Simulation summary

| crystal | space group | functional | average volume per atom [Å³ per atom] |
|---|---|---|---|
| TaWB$_{2}$ | Amm2 | r²SCAN | 10.8 |